First-principles data

| Formula | Space group | Case | Theory | Cell volume per atom [A^3/atom] |
|---|---|---|---|---|
| tetragonal HfPd6Zn | #123 | biaxially strained by -0.75% in the (001) plane | r2SCAN | 15.1 |